{"compound": "pyrochlore Lu2V2O7", "system": "-2.4% axial strain in the [110] direction", "method": "GGA-PBEsol", "frequency of the lowest Γ-point optical mode (negative values denote imaginary frequencies) [cm⁻¹]": -323.6}
{"compound": "CsCoS2", "space_group": "Immm", "system": "-1.2% uniaxial strain along [001]", "method": "MACE-MPA-0 (machine-learned potential)", "remark": "doubtful: it relaxed to a cell whose proportions differ from the given one's by over 8%", "frequency of the lowest Γ-point optical mode (negative values denote imaginary frequencies) [cm⁻¹]": 15.58}
{"compound": "K2PbZnF6", "space_group": "Fm-3m", "method": "PET-MAD-S 1.6+D3(BJ) (machine-learned potential)", "frequency of the lowest Γ-point optical mode (negative values denote imaginary frequencies) [cm⁻¹]": -104.3}
{"compound": "Au2Pd2SnSb", "space_group": "R3m", "method": "GGA-PBEsol", "frequency of the lowest Γ-point optical mode (negative values denote imaginary frequencies) [cm⁻¹]": 58.53}
{"compound": "Rb6H4IBr", "space_group": "C2/m", "method": "r²SCAN", "frequency of the lowest Γ-point optical mode (negative values denote imaginary frequencies) [cm⁻¹]": 33.10, "average ε∞": 2.631, "direction-averaged n(0)": 1.622}
{"compound": "Ir4NiSi2", "space_group": "R-3m", "method": "PET-OMAD-S (machine-learned potential)", "frequency of the lowest Γ-point optical mode (negative values denote imaginary frequencies) [cm⁻¹]": 100.9}
{"compound": "lead selenide (PbSe)", "space_group": "I4/mmm", "system": "pressurized to 2 GPa", "method": "optB88-vdW", "frequency of the lowest Γ-point optical mode (negative values denote imaginary frequencies) [cm⁻¹]": 32.71}
{"compound": "LiRh2In", "space_group": "Fm-3m", "method": "CHGNet 0.3.0 (machine-learned potential)", "frequency of the lowest Γ-point optical mode (negative values denote imaginary frequencies) [cm⁻¹]": 120.2}
{"compound": "SiO2", "space_group": "C2221", "method": "r²SCAN", "frequency of the lowest Γ-point optical mode (negative values denote imaginary frequencies) [cm⁻¹]": 51.73, "average ε∞": 2.153, "direction-averaged n(0)": 1.467, "lab value": "SiO2 (phase not stated): electronic permittivity 2.37; SiO2 (quartz, P3121): refractive index 1.544 (optical frequencies)"}
{"compound": "LiThNS", "space_group": "R-3m", "method": "GGA-PBEsol", "frequency of the lowest Γ-point optical mode (negative values denote imaginary frequencies) [cm⁻¹]": 92.03, "average ε∞": 6.426, "direction-averaged n(0)": 2.535, "ne − no": -0.119}
{"compound": "1T-TaTe2", "space_group": "P-3m1", "method": "LDA+SOC", "frequency of the lowest Γ-point optical mode (negative values denote imaginary frequencies) [cm⁻¹]": 115.6}
{"compound": "CdZn2S2Se", "space_group": "Cmc21", "method": "r²SCAN", "frequency of the lowest Γ-point optical mode (negative values denote imaginary frequencies) [cm⁻¹]": 51.17}